{"compound": "tetragonal Tl2ZnSiTe4", "space_group": "I-42m", "method": "BEEF-vdW", "hole effective mass (harmonic mean over directions) [mₑ]": 0.667, "isotropic shear modulus μ (Hill approximation) [GPa]": 10.87, "VRH Young's modulus [GPa]": 27.86, "elastic tensor component C11 [GPa]": 30.57, "elastic tensor component C12 [GPa]": 16.17, "elastic tensor component C13 [GPa]": 11.66}
{"compound": "tetragonal Ga3B4P7", "space_group": "I-4m2", "method": "r2SCAN+rVV10", "hole effective mass (harmonic mean over directions) [mₑ]": 0.250}
{"compound": "orthorhombic SrBa3S4", "space_group": "Cmmm", "method": "r2SCAN", "hole effective mass (harmonic mean over directions) [mₑ]": 0.609}
{"compound": "monoclinic YInGaAlSb4", "space_group": "Pm", "method": "r2SCAN+D3(BJ)", "hole effective mass (harmonic mean over directions) [mₑ]": 0.719}
{"compound": "orthorhombic CsTlGeCl5Br", "space_group": "Imm2", "method": "r2SCAN", "remark": "doubtful", "hole effective mass (harmonic mean over directions) [mₑ]": 1.393}
{"compound": "orthorhombic AuNCO", "space_group": "Cmcm", "method": "r2SCAN+D3(BJ)", "remark": "doubtful", "hole effective mass (harmonic mean over directions) [mₑ]": 0.490}
{"compound": "CaSb2TiO6", "space_group": "R3", "method": "r2SCAN", "remark": "doubtful: two programs disagree under PBEsol", "hole effective mass (harmonic mean over directions) [mₑ]": 4.062}
{"compound": "triclinic Cs3CuF6", "space_group": "P-1", "method": "PBEsol", "remark": "doubtful", "hole effective mass (harmonic mean over directions) [mₑ]": 1.934}
{"compound": "GaSc2In3N6", "space_group": "P3m1", "method": "r2SCAN", "remark": "doubtful", "hole effective mass (harmonic mean over directions) [mₑ]": 0.500}
{"compound": "rhombohedral CsK3H4S4", "space_group": "R3m", "method": "PBEsol", "hole effective mass (harmonic mean over directions) [mₑ]": 0.948, "elastic tensor component C11 [GPa]": 23.04, "elastic tensor component C12 [GPa]": 15.80, "elastic tensor component C13 [GPa]": 8.68, "elastic tensor component C33 [GPa]": 15.25, "elastic tensor component C44 [GPa]": 8.47}
{"compound": "rhombohedral K3Au3P2", "space_group": "R-3m", "method": "r2SCAN", "hole effective mass (harmonic mean over directions) [mₑ]": 0.678}
{"compound": "triclinic CsGeTeS2", "space_group": "P1", "method": "HSE06", "remark": "doubtful", "hole effective mass (harmonic mean over directions) [mₑ]": 0.827}